Simulation summary

SevenNet-l3i5+D3(BJ) (machine-learned potential) predicts that Cs2AgCoI5Cl (Cm) has a formation enthalpy of -0.99 eV per atom.